ordered W0.5Mo0.5Te2 (Pmma, orthorhombic) by HSE06@PBE -> calculated minimum vertical band gap 1.272 eV
intermetallic Cr2In (I4/mmm, tetragonal), (110) facet, 8.5 Å slab by PBEsol -> near-Fermi-level density of states (DOS, window half-width ≈ 0.2 eV) 0.754 states/eV per atom
WMoSSe3 (Pmn2_1, orthorhombic), 2D sheet, 4-layer stack by LDA (remark: doubtful) -> electron effective mass m* 0.79 m_e
Ge3STe2 (Cm, monoclinic), neutral S on the Ge site (site 3 of 3), 24-atom supercell, elemental reference states by PBEsol -> defect formation energy 1.22 eV